vdW-DF2 run on ordered In0.5Ga0.5BN2 [#121] finished: directionally averaged hole effective mass (harmonic mean) = 0.452 m0
HSE06 run on BaGeAs2O8 [C2/m], -0.5% biaxial strain in the (001) plane (remark: doubtful: two programs disagree under PBEsol) finished: mean NN distance = 1.779 Å, shortest As nearest-neighbour distance = 1.655 Å, longest As–neighbour distance in the first coordination sphere = 1.702 Å
rev-vdW-DF2 run on Ge5C3 [#160] (remark: doubtful: it includes the strain energy of another functional's geometry) finished: E_form = 0.47 eV/atom
HSE06 run on SrBO3 [#1] finished: calculated energy gap = 5.64 eV